Computed values

compound; space group; theory; result
orthorhombic intermetallic Ba3Pd2Sn3; Cmcm; r2SCAN meta-GGA; "Bader partial charge averaged over Ba sites 1.20 e; Bader partial charge averaged over Pd sites -0.97 e; Bader partial charge averaged over Sn sites -0.56 e"
Ba2YbCu4O8; Cmmm; r2SCAN meta-GGA; formation energy -1.83 eV/atom
tetragonal thallium silver copper selenide Tl2AgCuSe4; I-4; r2SCAN+rVV10; "reflectance at a wavelength of 450 nm 25 %; reflectance at a wavelength of 550 nm 29 %; reflectance at a wavelength of 633 nm 33 %; reflectance at a wavelength of 650 nm 34 %"
RbKCrO3; P-1; HSE06 hybrid DFT; calculated minimum direct band gap 3.43 eV
orthorhombic thallium strontium neptunium fluoride Tl2SrNpF8; Pmmm; r2SCAN+U; "Np 5f electron count per atom (filled states) 3.6; centre of gravity of the occupied Np 5f states with respect to the top of the valence band -1.00 eV; F 2p electron count per atom (filled states) 5.6; centre of gravity of the occupied F 2p states with respect to the top of the valence band -3.36 eV"
tetragonal intermetallic ScTiPt6; P4/mmm; r2SCAN meta-GGA; "NN Pt–Pt separation 2.75 Å; dNN(Ti–Pt) 2.75 Å; dNN(Sc–Pt) 2.79 Å"
KHgCo2Cl8; P-1; r2SCAN+U+rVV10; Co-projected spin moment magnitude from a calculation with spin-orbit coupling 2.66 μ_B
monoclinic Fe2VO3(PO4); Cm; r2SCAN+U; saturation magnetic polarisation Js 0.73 T
triclinic cesium manganese chromium oxide CsMnCr2O8; P-1; r2SCAN+U; "Néel temperature TN 24 K; magnetic transition temperature from mean-field theory (MFT) 59 K; TCW -40 K; bandwidth of the spin-wave dispersion 8.9 meV; speed of the fastest magnons 4.9 km s⁻¹"
Zr2Pd2Bi; P4/mbm; r2SCAN meta-GGA; "real part of the dielectric function at 633 nm 5.2; imaginary dielectric function ε2(633 nm) 25"
SrMgPdAg; R3m; r2SCAN meta-GGA; mean atomic volume 24.6 Å³/atom
rhombohedral yttrium indium sulfide Y2InS; R-3m; r2SCAN+rVV10; mean atomic volume 24.8 Å³/atom
C20H17NO8S2; P1; r2SCAN with spin–orbit coupling; "spin splitting of the valence band 0.00 meV; spin splitting of the conduction band 0.00 meV"
monoclinic calcium cadmium bromide CaCdBr4; C2/m; r2SCAN+rVV10; formation energy -1.66 eV/atom
SrMgV(PO4)2; P-1; r2SCAN+U; formation energy -2.88 eV/atom
monoclinic intermetallic Ca2In2Ga; C2/m; r2SCAN meta-GGA; DOS(EF) 0.28 per eV per atom
orthorhombic dysprosium iron carbide DyFeC2; Amm2; r2SCAN meta-GGA; "second-order elastic constant C44 120 GPa; second-order elastic constant C55 76.2 GPa; second-order elastic constant C66 80.4 GPa"
tetragonal LaRuBN; P4/nmm; r2SCAN meta-GGA; "electric field gradient Vzz at N -0.30 ×10²¹ V/m²; asymmetry parameter of the electric field gradient at N 0.00; size of the N NMR quadrupolar coupling CQ 0.149 MHz; max. NQR freq. (N) 0.112 MHz"
orthorhombic intermetallic LaRuIn4; Cmcm; r2SCAN meta-GGA; "spectral width of the indefinite-permittivity range 0.00 eV; average interband contribution to Im(ε) in the 800–2500 nm range 42"
tetragonal BaEuCu2Se2F2; P4mm; r2SCAN meta-GGA; "dNN(Eu–F) 2.49 Å; dNN(Cu–Se) 2.50 Å; dNN(Ba–F) 2.63 Å"
monoclinic potassium plutonium tin chloride KPu2SnCl8; P2/m; r2SCAN+U; "K 3p electron count per atom (filled states) 5.9; occupied K 3p band centre relative to EF -14.81 eV; Pu 6d electron count per atom (filled states) 1.1; occupied Pu 6d band centre relative to EF -5.55 eV; Pu 5f electron count per atom (filled states) 5.6; occupied Pu 5f band centre relative to EF -1.45 eV"
trigonal barium protactinium oxide BaPa2O6; P-3m1; r2SCAN meta-GGA; conduction-band effective mass 11.00 m₀
tetragonal intermetallic Ba2Pd4AgSn3; P-4m2; r2SCAN meta-GGA; "spectral width of the indefinite-permittivity range 0.00 eV; average interband contribution to Im(ε) in the 800–2500 nm range 32"
orthorhombic Ho2SiO4S; Pbcm; r2SCAN meta-GGA; "S 3p electron count per atom (filled states) 4.8; centre of gravity of the occupied S 3p states with respect to the top of the valence band -2.02 eV"
tetragonal intermetallic Hf2ZrAl2; P4/mbm; r2SCAN meta-GGA; average interband contribution to Im(ε) in the 800–2500 nm range 24
Cu3InTiS4; P21/m; r2SCAN meta-GGA; conduction-band effective mass 1.60 m₀
Sr4Pt2Au; R-3m; r2SCAN meta-GGA; "second-order elastic constant C11 63.6 GPa; second-order elastic constant C12 30.3 GPa; second-order elastic constant C13 32.9 GPa; second-order elastic constant C33 57.6 GPa; second-order elastic constant C44 23.1 GPa; second-order elastic constant C14 6.8 GPa"
tetragonal calcium magnesium nitride Ca8MgN4; I4/m; r2SCAN meta-GGA; mean atomic volume 22.2 Å³/atom
trigonal ErCrTeO6; P-31c; r2SCAN+U; "electric field gradient Vzz at Cr 0.87 ×10²¹ V/m²; asymmetry parameter of the electric field gradient at Cr 0.02; size of the Cr NMR quadrupolar coupling CQ 3.14 MHz; max. NQR freq. (Cr) 1.57 MHz; electric field gradient Vzz at Te 3.07 ×10²¹ V/m²; asymmetry parameter of the electric field gradient at Te 0.03"
monoclinic WH2Br6; C2/c; r2SCAN+U+rVV10; formation energy -0.41 eV/atom
orthorhombic intermetallic FeRhIr4; Pmmm; r2SCAN meta-GGA; "ħω_p (intraband, unscreened) 5.96 eV; minimum Drude plasma frequency over polarization directions 4.77 eV; LSPR quality factor −ε′/ε″ (λ = 633 nm) 0.55; solar energy absorption of an opaque layer 23 %; luminous transmittance T_lum for a 10 nm thin film 9 %; spectral width of the indefinite-permittivity range 0.00 eV"
LaAg2O4; I41/a; r2SCAN meta-GGA; "Bader partial charge averaged over Ag sites 1.02 e; Bader partial charge averaged over La sites 2.21 e; Bader partial charge averaged over O sites -1.06 e"